First-principles data

Formula & Symmetry & Functional & Computed band gap [eV] \\
\hline
Na2MgRhO4 & P2/m & hybrid DFT (HSE06) & 1.11 \\
Sr4AgGa & P4/mmm & DFT (r2SCAN) & 0.00 \\